BaHfS$_2$Se (space group Pnma) | DFT (r2SCAN) | formation energy -2.06 eV/atom
Cd$_2$IrPd$_2$Zr$_2$ (space group I4/mmm), (001) surface plane | DFT (r2SCAN) | surface energy 0.80 J/m2
Ta4Ir5Ga (space group P2/m) | DFT (r2SCAN) | volume 15.5 Å³/atom
ThNbN3 (space group Pnma) | hybrid DFT (HSE06) | formation energy -1.45 eV/atom